Calculated properties

| compound | case | theory | remark | lowest principal value of the elastic dipole (positive if it expands the crystal) (charge -1, Fermi level at the valence band top) [eV] | middle principal value of the elastic dipole (positive if it expands the crystal) (charge -1, Fermi level at the valence band top) [eV] | highest principal value of the elastic dipole (positive if it expands the crystal) (charge -1, Fermi level at the valence band top) [eV] |
|---|---|---|---|---|---|---|
| wurtzite gallium mononitride | Mg_Ga–Fe_Ga center, global-minimum configuration found for each charge state | DD-r2SCAN | not checked against measurements | 5.2 | 5.2 | 5.8 |